At the r²SCAN level, AgGa2Al3 (C2/m) shows a width of the hyperbolic region of 0.00 eV and an interband ε2 averaged over 800–2500 nm of 81.